Computed values

- TiSe2 (P63mc), +1.6% biaxial strain in the (0001) plane: r2SCAN+D3(BJ) out-of-plane strain ε⊥ for the (0001) orientation -1.001 %
- CPZr3 (Cmcm): optB88-vdW (remark: doubtful: it includes the strain energy of another functional's geometry) formation energy per atom -1.16 eV atom⁻¹
- EuO4Ta (C2/c): PBEsol near-Fermi-level density of states (DOS, window half-width ≈ 0.4 eV) 1.059 states/eV per atom, DOS spin polarization near EF 99.77 %, maximum local spin moment 5.984 μB
- InNiZr4 (P4/mcc), at 6 GPa: r2SCAN near-Fermi-level density of states (DOS, window half-width ≈ 0.4 eV) 1.214 states/eV per atom